DFT results

PBEsol run on supported Ag_5 cluster on Mo(110) with a half-monolayer (2×1) adlayer of O in 3-fold hollows, putative global minimum, unreacted with the surface (remark: the same calculation in r2SCAN+rVV10 missed its lab check; a larger cell may hold a lower, longer shape; rests on an intact structure that is metastable against reacting with the surface) finished: energy to split into adsorbed clusters of 3 and 2 atoms = -0.65 eV
PBEsol run on Mn_5 cluster on the clean wurtzite ZnO(101̄0) surface, putative global minimum, unreacted with the surface (remark: the same calculation in r2SCAN+rVV10 missed its lab check; rests on an intact structure that is metastable against reacting with the surface; the flat form isn't level) finished: energy to split into adsorbed clusters of 3 and 2 atoms = 0.61 eV